Calculated properties

formula & space group & system & theory & remark & result \\
\hline
gaseous Ga(tBu) & - & name: (tert-butyl)gallium & ωB97X-D3(BJ) & - & Ga-C distance (center to ligand) 2.046 Å \\
diamond cubic silicon & Fd$\bar{3}$m & tellurium on a lattice site ($\mathrm{Te_{Si}}$), ground-state structure at each charge state q & HSE06 & - & isotropic principal value of the elastic dipole (positive if it expands the crystal) (charge 0) 6.4 eV \\
Co at the Σ5(001) twist GB in fcc Rh & - & substituted for Rh, areal solute concentration 1.38 atoms/nm² & LDA + Landauer transport & the same calculation in r2SCAN missed its lab check on pure metals' clean boundaries; what a magnetic solute adds depends strongly on the functional; may not be converged & specific resistance of one spin channel alone (spin up) 0.893 fΩ m²; specific resistance of one spin channel alone (spin down) 0.859 fΩ m² \\
the reaction NbH3(Cp)* → NbH2(Cp)* + H* on Si-terminated NbSi2(10-12) & - & - & harmonic transition-state theory on optB88-vdW//rev-vdW-DF2 & the same calculation in rev-vdW-DF2 missed its lab check on barriers; the surface itself rearranges & log10 of the forward rate constant in s⁻¹ (200 °C) 10.4; log10 of the forward rate constant in s⁻¹ (300 °C) 10.9; log10 of the forward rate constant in s⁻¹ (400 °C) 11.3; log10 of the backward rate constant in s⁻¹ (300 °C, per site at unit coverages) 5.6 \\